Computed values

1. YSc2InN4 (space group No. 139), ε_[100] = +0.75%, uniaxial: PET-MAD-S 1.6 (machine-learned potential) lowest zone-center optical phonon frequency (negative if imaginary) 154.7 cm⁻¹